Q: What does DFT (PBEsol) give for WZ InAs (remark: doubtful)?
A: The c44 is 20.47 GPa, the Poisson's ratio (Voigt–Reuss–Hill average) is 0.311, the empirically predicted hardness H_V is 3.625 GPa, the polycrystalline longitudinal sound velocity is 3.960 km/s, the transverse sound velocity v_t of the polycrystalline aggregate is 2.075 km/s and the θ_D from elastic constants is 226.9 K.
In the lab, InAs (F-43m) shows a Poisson's ratio of 0.28 (polycrystal), a Knoop hardness of 380 kgf/mm², or 3.73 GPa (25 g load, orientation-dependent), a longitudinal speed of sound of 4.2 km/s and a transverse speed of sound of 2.35 km/s. In the lab, InAs (sphalerite, F-43m) shows a Debye temperature of 249 K.